First-principles data

HSE06 predicts that AgF6S [#225] has a theoretical band gap of 0.00 eV. PBEsol predicts that cesium aluminum bismuth hydride (CsAlBiH) [#156] has a theoretical band gap of 0.62 eV. LDA predicts that MgMn3Se3Te [P3m1] (remark: not the ground state) has a theoretical band gap of 0.00 eV. HSE06 predicts that CGe8Si3 [#156] has a theoretical band gap of 0.00 eV.